Calculated properties

| formula | system | theory | remark | binding energy offset of the hafnium 4f7/2 photoemission peak from the substrate's own peak [eV] | initial-state Hf 4f7/2 chemical shift referenced to the substrate signal [eV] | final-state contribution to the Hf 4f7/2 core-level shift relative to the substrate peak [eV] |
|---|---|---|---|---|---|---|
| OH-terminated m-HfO₂(-111) (terminal OH: 2.3 nm⁻², bridging OH: 2.3 nm⁻²) | surface Hf atom (bonded to 6 O, and to Si of the adsorbate; 1.8 Å below the adsorbate-free surface's top heavy atom) beside intact adsorbed SiF2, coverage 0.76 per nm² | r2SCAN ΔSCF on r2SCAN+rVV10 geometries | its lab check passed, but had no case like this; less sure for a transition metal in a compound | -0.16 | -0.11 | -0.05 |